Calculated properties

Hg₅Se₄Te (100) surface (I4̄m2, tetragonal), 4.4 Å film by SevenNet-0 (machine-learned potential) → surface energy 0.05 J m-2
Ag₃Na₂Cl₅ (010) surface (C2/m, monoclinic), 5.9 Å film by DFT (PBEsol) → surface energy 0.34 J m-2
wurtzite magnesium telluride (101̄0) surface, 15.8 Å film by PET-OMat-S (machine-learned potential) → surface energy 0.28 J m-2
Be₂HgCdS₄ (112̄0) surface (P3m1, trigonal), 9.3 Å film by r²SCAN+D3(BJ)-ATM (remark: doubtful: it includes the strain energy of another functional's geometry) → surface energy 0.19 J m-2
L10 AgAu (101) surface (P4/mmm, tetragonal), 14.4 Å film by EAM (force field) → surface energy 0.95 J m-2
NiPtGe₂ (010) surface (P2₁/m, monoclinic), 7.2 Å film by DFT (PBE) (remark: doubtful: it includes the strain energy of another functional's geometry) → surface energy 1.29 J m-2
NiCoF₄ (010) surface (Cmmm, orthorhombic), 13.3 Å film by DFT (PBE) → surface energy 0.46 J m-2
SnZnPAs (112̄0) surface (R3m, rhombohedral), 6.2 Å film by PET-OMAD-S (machine-learned potential) → surface energy 0.66 J m-2
Ga₂Co (001) surface (P4/mmm, tetragonal), 5.7 Å film by PET-OMat-S (machine-learned potential) → surface energy 1.01 J m-2
Ga₃In₂As₄Sb (010) surface (Cm, monoclinic), 8.4 Å film by DFT (PBEsol) → surface energy 0.56 J m-2
HfO₂ (hafnium oxide) (P4₂/nmc, tetragonal), (100) surface, 8.8 Å film by DFT-LDA → surface energy 1.82 J m-2
rutile germanium dioxide (100) surface, 8.8 Å film by TPSS (remark: doubtful: it includes the strain energy of another functional's geometry) → surface energy 0.92 J m-2
MnNaP (100) surface (P4/nmm, tetragonal), 7.5 Å film by DFT (PBE) → surface energy 0.95 J m-2
NiNbSi (110) surface (F4̄3m, cubic), 10.0 Å film by DFT (PBEsol) (remark: doubtful: it includes the strain energy of another functional's geometry) → surface energy 2.06 J m-2
TaVC₂ (110) surface (P4/mmm, tetragonal), 4.4 Å film by r2SCAN meta-GGA (remark: doubtful: it includes the strain energy of another functional's geometry) → surface energy 1.65 J m-2
HgZnS2 (P3m1), (11-20) surface, 5.9 Å film by DFT (PBE) (remark: doubtful: it includes the strain energy of another functional's geometry) → surface energy 0.27 J m-2
AlInNSb (112̄0) surface (P3m1, trigonal), 5.8 Å film by PET-OMAD-S (machine-learned potential) → surface energy 0.40 J m-2
MnAs (manganese arsenide) (Pnma, orthorhombic), (001) surface, 6.0 Å film by rev-vdW-DF2 (remark: doubtful: it includes the strain energy of another functional's geometry) → surface energy 1.58 J m-2
PtPd2 (I4/mmm), (001) surface, 11.9 Å film by MACE-MPA-0 (machine-learned potential) → surface energy 1.68 J m-2
SnAl₂CdSb₄ (010) surface (Cm, monoclinic), 11.2 Å film by DFT (PBEsol) → surface energy 0.51 J m-2
CuAuPtCo (110) surface (Pmm2, orthorhombic), 8.9 Å film by SevenNet-0 (machine-learned potential) → surface energy 1.29 J m-2
MgSrSe₂ (110) surface (P4/mmm, tetragonal), 8.9 Å film by r2SCAN meta-GGA → surface energy 0.27 J m-2
TiHf₂N₃ (001) surface (Immm, orthorhombic), 4.7 Å film by DFT (PBEsol) → surface energy 3.24 J m-2
Y2ScNbO7 (Cm), (010) surface, 14.4 Å film by DFT (PBE) → surface energy 1.17 J m-2
CrNbN (100) surface (P4/nmm, tetragonal), 6.0 Å film by RPBE (remark: doubtful: it includes the strain energy of another functional's geometry) → surface energy 2.92 J m-2
Nb₂AsP (010) surface (Imm2, orthorhombic), 3.4 Å film by WC (remark: doubtful: it includes the strain energy of another functional's geometry) → surface energy 2.07 J m-2
Tl6TeO6 (R-3), (0001) surface, 11.2 Å film by DFT (PBE) → surface energy 0.10 J m-2
MgCdZn2O4 (Cm), (010) surface, 5.0 Å film by PBE+D3(BJ) (remark: doubtful: it includes the strain energy of another functional's geometry) → surface energy 1.21 J m-2
WVC (100) surface (Pmn2₁, orthorhombic), 7.4 Å film by PET-OMAD-S (machine-learned potential) → surface energy 3.64 J m-2
rock salt zinc oxide (001) surface (Fm3̄m, cubic), 10.7 Å film by DFT (PBEsol) → surface energy 0.76 J m-2
fluorite-type lutetium dihydride (110) surface, 10.6 Å film by MACE-MPA-0 (machine-learned potential) → surface energy 1.13 J m-2
PtNi2CuAl6 (P3m1), (11-20) surface, 8.2 Å film by r2SCAN meta-GGA → surface energy 1.61 J m-2